{"compound": "the reaction CH3C(CH3)O* + O* → CH3C(CH2)O* + OH* on Ru(0001)", "method": "rev-vdW-DF2", "remark": "not checked against measurements", "ΔE_r (each adsorbed species calculated separately) [eV]": 0.11}
{"compound": "the reaction SiF3* → SiF2* + F* on Si-terminated Mo3Si(110)", "method": "optB88-vdW//rev-vdW-DF2", "remark": "not checked against measurements", "ΔE_r (each adsorbed species calculated separately) [eV]": 0.40}
{"compound": "Ir(CH₃C(O)CC(CH₃)O)(CO)₂* → Ir(CO)₂* + CH₃C(O)CC(CH₃)O* on Ir(211)", "method": "RPBE//rev-vdW-DF2", "remark": "this method puts whole depositions too far uphill", "ΔE_r (each adsorbed species calculated separately) [eV]": -0.91}
{"compound": "H-transfer step from adsorbed BHCl to the Rh(111) surface, BHCl* → BCl* + H*", "method": "rev-vdW-DF2", "remark": "not checked against measurements", "ΔE_r (each adsorbed species calculated separately) [eV]": -0.92}
{"compound": "amorphous SiO2 with 4.1 OH per nm²", "system": "reaction O-H* + Ru(tmm)(CO)3 → O-Ru(CO)3(tmm·H)* (Ru(tmm)(CO)3 = tricarbonyl(trimethylenemethane)ruthenium) at a full inhibitor layer of butanoic acid (bound by nPrCOOH + OH* → C4H7O2* + H2O; 3.4 per nm²), less one molecule per cell,, 1.45 nm² cell", "method": "ωB97M-V//r²SCAN+rVV10", "remark": "not checked against measurements; one patch of a glass that a learned potential made; the slab has a lower form", "reaction energy before product desorption, relative to the separated reactants [eV]": -0.91}
{"compound": "bare Mo(110)", "system": "reaction Mo(C6H6)2 → C12H11Mo* + H* (by C-H scission) at a full inhibitor layer of bis(dimethylamino)dimethylsilane (bound by SiMe2(NMe2)2 → SiC6H17N2* + ½ H2; 2.0 per nm²), less one molecule per cell,, 1.54 nm² cell", "method": "optB88-vdW//r²SCAN+rVV10", "remark": "not checked against measurements; a structure isn't fully relaxed; the inhibitors move aside, over an unknown barrier", "reaction energy before product desorption, relative to the separated reactants [eV]": -2.86}
{"compound": "4H-SiC(0001) with all other sites capped by H", "system": "reaction SiCl2(g) → SiCl2* (addition to dangling bonds; the Si atom bridges the two sites) at two neighbouring top atoms (bare Si and bare Si), 0.98 nm² cell", "method": "r²SCAN+rVV10", "remark": "not checked against measurements; its electronic state is in doubt", "reaction energy from separated reactants to product [eV]": -2.91}
{"compound": "Al(C₂H₅)₂ + CuCl → Al(C₂H₅)₂Cl + Cu reaction with all species adsorbed on Al-terminated θ-CuAl₂(001)", "method": "RPBE//rev-vdW-DF2", "remark": "this method puts whole depositions too far uphill; the surface itself rearranges", "ΔE_r (each adsorbed species calculated separately) [eV]": -0.24}